Simulation summary

formula  system  theory  remark  mean out-of-plane polar cation-anion offset in the bulk [Å]
tetragonal (P4mm) BaTiO3(001) sandwiched between short-circuited Pt(001) electrodes  9 cation planes thick, ending in TiO2, fcc Pt strained to fit the film, abrupt single-domain model, polarity named as it started  r2SCAN+rVV10  not checked against measurements  0.14